Simulation summary

crystal & theory & remark & binding energy of the free neutral atom to the sheet (positive if bound) [eV] \\
\hline
interstitial Se inside the layer in free-standing monolayer WSe2 (2H) under 4% biaxial tension & r2SCAN+rVV10 & the same atoms are lower as another defect; not checked against measurements & -1.26 \\
an adatom of Sb on free-standing monolayer 2H-WS2 & HSE06 & not checked against measurements & 0.03 \\